Calculated properties

* am-InGaZnO4, In atom (bonded to 5 O at 2.06 to 2.28 Å), non-defective cell, melt-quench realization 1: r2SCAN with semicore states (remark: such values missed their lab check, which had only other elements; a learned potential made the glass) ¹¹⁵In nuclear quadrupole coupling constant (C_Q) -189 MHz
* amorphous InZnO_x (In/Zn = 1/2), In atom (bonded to 6 O; 3.59 Å from the defect) at an O vacancy holding two H (charge +2; as one H on metal and a hydroxyl; the missing O was bonded to 2 In and 2 Zn; nearest metals Zn at 2.0 Å, In at 2.1 Å, In at 2.6 Å, Zn at 3.0 Å and Zn at 3.0 Å): DFT (r2SCAN) (remark: such values missed their lab check, which had only other elements; a learned potential made the glass) ¹¹⁵In nuclear quadrupole coupling constant (C_Q) 117 MHz, quadrupole asymmetry parameter η 0.74
* In-Ga-Zn oxide (amorphous, 10:1:1 metal atomic ratio), In atom (neighbours O at 2.19, 2.20, 2.24, 2.24 and 2.24 Å; H at 1.85 Å; nearest metal In at 3.28 Å; 1.85 Å from the defect) at interstitial H (charge -1; as H on metal; nearest metals In at 1.9 Å, In at 2.3 Å, In at 2.9 Å, Ga at 3.1 Å and Ga at 3.4 Å): LAK on r2SCAN geometries (remark: such values missed their lab check, which had only other elements; a learned potential made the glass; usually not the lowest form at this charge) ¹¹⁵In nuclear quadrupole coupling constant (C_Q) 230 MHz, quadrupole asymmetry parameter η 0.81
* In-Ga-Zn oxide (amorphous, 4:1:1 metal atomic ratio), In atom (bonded to 6 O; 2.95 Å from the defect) at interstitial H (charge -1; as H on metal; nearest metals In at 1.9 Å, In at 2.1 Å, In at 2.9 Å, In at 3.0 Å and Zn at 3.4 Å): DFT (r2SCAN) (remark: such values missed their lab check, which had only other elements; a learned potential made the glass; usually not the lowest form at this charge) ¹¹⁵In nuclear quadrupole coupling constant (C_Q) -145 MHz, quadrupole asymmetry parameter η 0.86
* In-Ga-Zn oxide (amorphous, 1:1:2 metal atomic ratio), In atom (bonded to 5 O at 2.05 to 2.26 Å), non-defective cell, melt-quench realization 6: LAK on r2SCAN geometries (remark: such values missed their lab check, which had only other elements; a learned potential made the glass) ¹¹⁵In nuclear quadrupole coupling constant (C_Q) -184 MHz
* In-Ga-Zn oxide (amorphous, 1:2:1 metal atomic ratio), In atom (with a share of the trapped electrons; neighbours O at 2.23, 2.24 and 2.33 Å; nearest metal Zn at 3.00 Å; 2.3 Å from the defect) at an O vacancy holding one H (charge -1; as H on metal; the missing O was bonded to 3 In and 1 Ga; nearest metals Ga at 2.3 Å, In at 2.3 Å, In at 2.4 Å, In at 2.5 Å and Zn at 3.1 Å): LAK on r2SCAN geometries (remark: such values missed their lab check, which had only other elements; a learned potential made the glass; it may ionize in a larger cell; metals trap two of the electrons, and in HSE06 such forms are almost never as stable as charge +1; includes a lasting rearrangement of the glass) ¹¹⁵In nuclear quadrupole coupling constant (C_Q) -290 MHz, quadrupole asymmetry parameter η 0.67
* amorphous In-Ga-Zn oxide (In:Ga:Zn = 3:1:1), In atom (bonded to 6 O; 3.81 Å from the defect) at an O vacancy holding one H (charge -1; as H on metal; the missing O was bonded to 2 In and 2 Zn; nearest metals Ga at 1.6 Å, In at 1.6 Å, Zn at 2.1 Å, Ga at 3.2 Å and Zn at 3.4 Å): DFT (r2SCAN) (remark: such values missed their lab check, which had only other elements; a learned potential made the glass; it may ionize in a larger cell; metals trap two of the electrons, and in HSE06 such forms are almost never as stable as charge +1) ¹¹⁵In nuclear quadrupole coupling constant (C_Q) 163 MHz, quadrupole asymmetry parameter η 0.77
* In-Ga-Zn oxide (amorphous, 5:1:6 metal atomic ratio), In atom (bonded to 6 O at 2.13 to 2.24 Å), non-defective cell, melt-quench realization 2: HSE06 on r2SCAN geometries (remark: such values missed their lab check, which had only other elements; a learned potential made the glass) ¹¹⁵In nuclear quadrupole coupling constant (C_Q) 84 MHz
* amorphous In-Ga-Zn oxide (In:Ga:Zn = 2:3:1), In atom (bonded to 5 O and 1 H; to 6 O without the defect; 1.92 Å from the defect) at an O vacancy holding one H (charge +1; as H on metal; the missing O was bonded to 2 In, 1 Ga and 1 Zn; nearest metals Ga at 1.8 Å, In at 2.1 Å, Zn at 2.5 Å, In at 2.5 Å and In at 3.6 Å): LAK on r2SCAN geometries (remark: such values missed their lab check, which had only other elements; a learned potential made the glass; the sign means little, as η is near 1) ¹¹⁵In nuclear quadrupole coupling constant (C_Q) 170 MHz
* In-Ga-Zn oxide (amorphous, 2:1:2 metal atomic ratio), In atom (bonded to 6 O; 3.83 Å from the defect) at interstitial H (charge -1; as H on metal; nearest metals In at 1.9 Å, In at 2.0 Å, Zn at 3.1 Å, Zn at 3.3 Å and Zn at 3.5 Å): HSE06 on r2SCAN geometries (remark: such values missed their lab check, which had only other elements; a learned potential made the glass; usually not the lowest form at this charge; includes a lasting rearrangement of the glass) ¹¹⁵In nuclear quadrupole coupling constant (C_Q) 326 MHz
* amorphous InZnO_x (In/Zn = 1/1), In atom (bonded to 6 O at 2.14 to 2.32 Å), non-defective cell, melt-quench realization 3: DFT (r2SCAN) (remark: such values missed their lab check, which had only other elements; a learned potential made the glass) ¹¹⁵In nuclear quadrupole coupling constant (C_Q) -102 MHz, quadrupole asymmetry parameter η 0.87
* amorphous InGaO_x (In/Ga = 1/1), In atom (bonded to 5 O; 3.66 Å from the defect) at interstitial H (charge -1; as a hydroxyl; nearest metals Ga at 2.4 Å, Ga at 2.5 Å, In at 2.7 Å, In at 2.7 Å and Ga at 2.7 Å): LAK on r2SCAN geometries (remark: such values missed their lab check, which had only other elements; a learned potential made the glass; metals trap two of the electrons, and in HSE06 such forms are almost never as stable as charge +1; includes a lasting rearrangement of the glass) ¹¹⁵In nuclear quadrupole coupling constant (C_Q) -73 MHz
* amorphous InGaO_x (In/Ga = 3/1), In atom (bonded to 6 O; to 5 O without the defect; 2.76 Å from the defect) at interstitial H (charge +1; as a hydroxyl; nearest metals In at 2.7 Å, In at 2.8 Å, In at 2.8 Å, In at 3.0 Å and In at 3.0 Å): HSE06 on r2SCAN geometries (remark: such values missed their lab check, which had only other elements; a learned potential made the glass; includes a lasting rearrangement of the glass) ¹¹⁵In nuclear quadrupole coupling constant (C_Q) -412 MHz
* In-Ga-Zn oxide (amorphous, 3:1:2 metal atomic ratio), In atom (with a share of the trapped electrons; neighbours O at 2.15, 2.20, 2.24, 2.25 and 2.27 Å; nearest metal In at 3.13 Å; 1.78 Å from the defect) at an O vacancy (charge 0; the missing O was bonded to 3 In; nearest metals In at 1.8 Å, In at 1.8 Å, In at 2.1 Å, Ga at 3.6 Å and Zn at 3.7 Å): LAK on r2SCAN geometries (remark: such values missed their lab check, which had only other elements; a learned potential made the glass) ¹¹⁵In nuclear quadrupole coupling constant (C_Q) -100 MHz, quadrupole asymmetry parameter η 0.87
* amorphous InZnO_x (In/Zn = 5/1), In atom (bonded to 5 O; 3.60 Å from the defect) at an O vacancy holding two H (charge +2; as one H on metal and a hydroxyl; the missing O was bonded to 4 In and 1 Zn; nearest metals Zn at 2.0 Å, In at 2.3 Å, In at 2.6 Å, In at 2.7 Å and In at 2.8 Å): HSE06 on r2SCAN geometries (remark: such values missed their lab check, which had only other elements; a learned potential made the glass) ¹¹⁵In nuclear quadrupole coupling constant (C_Q) -272 MHz
* In-Ga-Zn oxide (amorphous, 5:1:3 metal atomic ratio), In atom (bonded to 5 O; 3.09 Å from the defect) at interstitial H (charge +1; as a hydroxyl; nearest metals Zn at 2.4 Å, In at 2.6 Å, Ga at 2.6 Å, In at 2.8 Å and In at 3.1 Å): HSE06 on r2SCAN geometries (remark: such values missed their lab check, which had only other elements; a learned potential made the glass) ¹¹⁵In nuclear quadrupole coupling constant (C_Q) 229 MHz
* amorphous In-Ga-Zn oxide (In:Ga:Zn = 4:2:3), In atom (bonded to 5 O; 3.22 Å from the defect) at interstitial H (charge -1; as a hydroxyl; nearest metals In at 2.6 Å, In at 2.7 Å, In at 3.0 Å, Zn at 3.0 Å and In at 3.2 Å): LAK on r2SCAN geometries (remark: such values missed their lab check, which had only other elements; a learned potential made the glass; metals trap two of the electrons, and in HSE06 such forms are almost never as stable as charge +1) ¹¹⁵In nuclear quadrupole coupling constant (C_Q) -168 MHz
* amorphous In-Ga-Zn oxide (In:Ga:Zn = 1:3:6), In atom (with a share of the trapped electrons; neighbours O at 2.09, 2.29, 2.37 and 2.52 Å; nearest metal Zn at 2.97 Å; 1.81 Å from the defect) at an O vacancy (charge 0; the missing O was bonded to 2 In, 1 Ga and 1 Zn; nearest metals Zn at 1.8 Å, In at 1.8 Å, Ga at 2.3 Å, In at 2.6 Å and Zn at 3.3 Å): DFT (r2SCAN) (remark: such values missed their lab check, which had only other elements; a learned potential made the glass; it may ionize in a larger cell) ¹¹⁵In nuclear quadrupole coupling constant (C_Q) -334 MHz, quadrupole asymmetry parameter η 0.40
* In-Ga-Zn oxide (amorphous, 1:3:2 metal atomic ratio), In atom (bonded to 6 O at 2.04 to 2.27 Å), non-defective cell, melt-quench realization 5: LAK on r2SCAN geometries (remark: such values missed their lab check, which had only other elements; a learned potential made the glass) ¹¹⁵In nuclear quadrupole coupling constant (C_Q) -134 MHz